With LAK on r2SCAN geometries, we obtain for an O atom (bonded to 2 In and 1 Ga; 2.77 Å from the defect) at an O vacancy holding one H (charge +1; as H on metal; the missing O was bonded to 1 Ga and 2 Zn; nearest metals Ga at 1.5 Å, Zn at 2.0 Å, Zn at 2.6 Å, Ga at 2.9 Å and Ga at 2.9 Å) in non-crystalline InGaZnO4 formed by cooling at 3 kelvin per picosecond (remark: such values missed their lab check; a learned potential made the glass; includes a lasting rearrangement of the glass) a quadrupole coupling C_Q of ¹⁷O of 4.26 MHz.